Simulation summary

crystal; case; theory; remark; effective coordination number of Sr; mean bond length at Sr sites [Å]; effective coordination number of Zr; mean bond length at Zr sites [Å]; effective coordination number of O; mean bond length at O sites [Å]
P42/nmc tetragonal ZrO2, Sr on 3.12% of cation sites, compensating O vacancies on 1.56% of O sites; on a (111) polar-phase template at +3% epitaxial strain, in its own energetically favored orientation, one Zr31SrO63 quasirandom configuration; r2SCAN+rVV10; the tetragonal cell is distorted, and is tetragonal only on average; 6.5; 2.486; 6.4; 2.145; 3.3; 2.149